Compound; Space group; Method; Result
Ho₃WB₇; Cmcm; r2SCAN meta-GGA; "electric field gradient Vzz at W 23.2 ×10²¹ V/m²; W-site field-gradient asymmetry parameter 0.14"
LiAg2InCl6; R3; r2SCAN meta-GGA; "electric field gradient Vzz at Li 0.006 ×10²¹ V/m²; Li-site field-gradient asymmetry parameter 0.00; magnitude of the Li quadrupole coupling constant 0.0056 MHz; highest NQR transition frequency for Li 0.0028 MHz; electric field gradient Vzz at In 0.119 ×10²¹ V/m²; In-site field-gradient asymmetry parameter 0.00"
FeSbSe; P21/c; r2SCAN meta-GGA; "electric field gradient Vzz at Se -9.17 ×10²¹ V/m²; Se-site field-gradient asymmetry parameter 0.26"
Ti₈CoGa₂; Immm; r2SCAN meta-GGA; "electric field gradient Vzz at Co 7.19 ×10²¹ V/m²; Co-site field-gradient asymmetry parameter 0.35; magnitude of the Co quadrupole coupling constant 73.1 MHz; highest NQR transition frequency for Co 15.5 MHz; electric field gradient Vzz at Ga -2.39 ×10²¹ V/m²; Ga-site field-gradient asymmetry parameter 0.90"
RbCu2I3; Pnma; r2SCAN+rVV10; "electric field gradient Vzz at Rb 1.65 ×10²¹ V/m²; Rb-site field-gradient asymmetry parameter 0.93; magnitude of the Rb quadrupole coupling constant 5.34 MHz; highest NQR transition frequency for Rb 3.03 MHz; electric field gradient Vzz at Cu 1.66 ×10²¹ V/m²; Cu-site field-gradient asymmetry parameter 0.75"
Sr₅Ru₂N₆; C2/c; r2SCAN meta-GGA; "electric field gradient Vzz at Ru -5.40 ×10²¹ V/m²; Ru-site field-gradient asymmetry parameter 0.92; magnitude of the Ru quadrupole coupling constant 60.0 MHz; highest NQR transition frequency for Ru 16.1 MHz"
CaLaPt₄Sn₂; P6̄m2; r2SCAN meta-GGA; "electric field gradient Vzz at Ca -1.51 ×10²¹ V/m²; Ca-site field-gradient asymmetry parameter 0.00; magnitude of the Ca quadrupole coupling constant 1.49 MHz; highest NQR transition frequency for Ca 0.319 MHz; electric field gradient Vzz at La -8.25 ×10²¹ V/m²; La-site field-gradient asymmetry parameter 0.00"
SrCa₂Cu₂Ge₂; R3̄m; r2SCAN meta-GGA; "electric field gradient Vzz at Ge 4.66 ×10²¹ V/m²; Ge-site field-gradient asymmetry parameter 0.00; magnitude of the Ge quadrupole coupling constant 22.1 MHz; highest NQR transition frequency for Ge 3.68 MHz"
Ti₁₂ZnSn₃; Pmmm; r2SCAN meta-GGA; "electric field gradient Vzz at Zn -0.31 ×10²¹ V/m²; Zn-site field-gradient asymmetry parameter 0.49; magnitude of the Zn quadrupole coupling constant 0.925 MHz; highest NQR transition frequency for Zn 0.266 MHz"
Y₃In₃TiSe₈; R3̄m; r2SCAN+rVV10; "electric field gradient Vzz at Y 1.92 ×10²¹ V/m²; Y-site field-gradient asymmetry parameter 0.49; electric field gradient Vzz at In -3.26 ×10²¹ V/m²; In-site field-gradient asymmetry parameter 0.15; magnitude of the In quadrupole coupling constant 60.9 MHz; highest NQR transition frequency for In 10.1 MHz"
Li₄CdSn₂S₇; Cc; r2SCAN meta-GGA; "electric field gradient Vzz at Cd 1.75 ×10²¹ V/m²; Cd-site field-gradient asymmetry parameter 0.18"
Au2AgIn; I4/mmm; r2SCAN meta-GGA; "electric field gradient Vzz at Ag -1.18 ×10²¹ V/m²; Ag-site field-gradient asymmetry parameter 0.00; electric field gradient Vzz at In 0.47 ×10²¹ V/m²; In-site field-gradient asymmetry parameter 0.00; magnitude of the In quadrupole coupling constant 8.71 MHz; highest NQR transition frequency for In 1.45 MHz"
Zr3InC2; P63/mmc; r2SCAN meta-GGA; "electric field gradient Vzz at In -26.1 ×10²¹ V/m²; In-site field-gradient asymmetry parameter 0.00; magnitude of the In quadrupole coupling constant 487 MHz; highest NQR transition frequency for In 81.2 MHz; electric field gradient Vzz at C 0.50 ×10²¹ V/m²; C-site field-gradient asymmetry parameter 0.00"
LaZnNiFeO₆; Cm; r2SCAN+U; "electric field gradient Vzz at Fe 0.40 ×10²¹ V/m²; Fe-site field-gradient asymmetry parameter 0.58"
Pb₂SBr₂; Cmcm; r2SCAN+rVV10; "electric field gradient Vzz at S 2.96 ×10²¹ V/m²; S-site field-gradient asymmetry parameter 0.68; magnitude of the S quadrupole coupling constant 4.96 MHz; highest NQR transition frequency for S 2.67 MHz; electric field gradient Vzz at Br -7.40 ×10²¹ V/m²; Br-site field-gradient asymmetry parameter 0.69"
Ni₅SnTe₂; I4/mmm; r2SCAN+rVV10; "electric field gradient Vzz at Sn -2.85 ×10²¹ V/m²; Sn-site field-gradient asymmetry parameter 0.00; electric field gradient Vzz at Te -8.71 ×10²¹ V/m²; Te-site field-gradient asymmetry parameter 0.00"